Calculated properties

GGA-PBEsol run on WMoN2 in P-6m2 finished: elastic Debye temperature = 570.5 K
r2SCAN meta-GGA run on Ba2MnWO6 in C2/m, on the lattice of Sr2MnWO6 finished: elastic Debye temperature = 472.7 K
GGA-PBEsol run on Rb2PdF3Cl in Amm2, lattice fixed to that of K2PdF3Cl finished: elastic Debye temperature = 226.3 K
GGA-PBEsol run on Ag2CaBr4 in C2/m finished: elastic Debye temperature = 127.5 K
GGA-PBEsol run on ScLuAl2O6 in P-3m1 finished: elastic Debye temperature = 626.3 K
PET-MAD-S 1.6 (machine-learned potential) run on Ba2Rh2Zn in Immm finished: elastic Debye temperature = 182.0 K
PET-OMat-S (machine-learned potential) run on CrAs2 in Pnnm (remark: not the ground state) finished: elastic Debye temperature = 409.5 K
HSE06 hybrid DFT run on γ-MoC in P-6m2 finished: elastic Debye temperature = 850.9 K [experiment: MoC (phase not stated): Debye temperature 620 K]
HSE06 hybrid DFT run on NbO2 in C2/m finished: elastic Debye temperature = 491.1 K [experiment: NbO2 (low-temperature phase (distorted rutile), I41/a): Debye temperature 596 K (from elastic constants)]
GGA-PBEsol run on IrPt2Cu3 in Pmmm finished: elastic Debye temperature = 302.9 K
GGA-PBEsol run on Hf2MoCd in P4/mmm finished: elastic Debye temperature = 254.6 K
r2SCAN meta-GGA run on RbMgAs in P4/nmm finished: elastic Debye temperature = 239.6 K
GGA-PBEsol run on HfZr2N3 in P21/m finished: elastic Debye temperature = 602.0 K
GAM run on ordered GaSb0.5P0.5 in Pmc21 finished: elastic Debye temperature = 318.6 K
GGA-PBEsol run on Ti2BiAs in R-3m finished: elastic Debye temperature = 306.6 K
HSE06 hybrid DFT run on Ba3Ga2Ge2 in Immm finished: elastic Debye temperature = 226.6 K
r2SCAN meta-GGA run on HfZr2Ru4Ge4 in Immm finished: elastic Debye temperature = 366.4 K
MACE-MPA-0 (machine-learned potential) run on WIr2Co in Ama2 finished: elastic Debye temperature = 433.0 K
HSE06 hybrid DFT run on MoCuO4 in Cmmm finished: elastic Debye temperature = 472.7 K
SevenNet-0 (machine-learned potential) run on anatase-type SnO2 in I41/amd finished: elastic Debye temperature = 360.7 K [experiment: SnO2 (P42/mnm): Debye temperature 570 K]
GGA-PBEsol run on KLuTe2 in P63/mmc finished: elastic Debye temperature = 184.4 K
PET-OMat-S (machine-learned potential) run on VAg4 in C2/m finished: elastic Debye temperature = 229.6 K
GGA-PBEsol run on RbKNaSb in P63mc finished: elastic Debye temperature = 173.2 K
GFN1-xTB (tight binding) run on B2PAs in I-42d finished: elastic Debye temperature = 788.0 K
GGA-PBEsol run on vanadyl phosphate in P4/nmm, initial space group P4/n finished: elastic Debye temperature = 463.4 K
GGA-PBEsol run on CaLaAuSSe2 in Cmcm finished: elastic Debye temperature = 219.8 K, hole mass (harmonic mean over directions) = 0.777 m_e
GGA-PBEsol run on platinum silicide in C2/m finished: elastic Debye temperature = 219.4 K
GGA-PBEsol run on CaIn2As in P4/mmm finished: elastic Debye temperature = 180.5 K
HISS run on Zn2HfSiO6 in R3 finished: elastic Debye temperature = 625.8 K
r2SCAN meta-GGA run on ordered Ba0.25Ca0.75S in Cmmm finished: elastic Debye temperature = 379.7 K
r2SCAN meta-GGA run on Mo2RuCo in P4/mmm finished: elastic Debye temperature = 469.4 K
r2SCAN meta-GGA run on HfIr in P4/mmm finished: elastic Debye temperature = 260.4 K